| formula | space group | functional | average distance between Pd and its 12 nearest neighbours [Å] | average distance between Pt and its 12 nearest neighbours [Å] |
|---|---|---|---|---|
| Co2 Ni8 Pd1 Pt1 | C2/m | r2SCAN | 2.552 | 2.552 |